Within r2SCAN ΔSCF on r2SCAN+rVV10 geometries, a surface Ni atom (bonded to 9 Ni, and to N of the adsorbate; 0.1 Å above the adsorbate-free surface's top heavy atom; one of 3 alike) beside the adsorbed product of the step Ti(NMe2)4 → Ti(NMe2)3* + NMe2* on clean Ni(111) (θ = 1.20 nm⁻²) (remark: its lab check passed, but had no case like this; the product may have lower forms; about the mean of a spin-split line) is found to have a Ni 2p3/2 core-level shift with respect to the substrate line of 0.08 eV, an initial-state contribution to the substrate-referenced nickel 2p3/2 binding-energy shift of -0.16 eV and a final-state contribution to the Ni 2p3/2 core-level shift relative to the substrate peak of 0.24 eV.

Within RPBE ΔSCF on r2SCAN+rVV10 geometries, a surface Ni atom (bonded to 5 Si, and to Ta of the adsorbate; 0.2 Å below the adsorbate-free surface's top heavy atom) beside intact adsorbed TaF5 on bare, unpassivated NiSi(010) (space group No. 62, Pnma setting, b shortest) (θ = 0.89 nm⁻²) (remark: its lab check passed, but had no case like this; the thin slab distorts; the surface is metastable, as it has a lower form; partly dissociated, with a bond stretched by over 18%; at best metastable, as a reacted form is lower) is found to have a Ni 2p3/2 core-level shift with respect to the substrate line of 0.15 eV.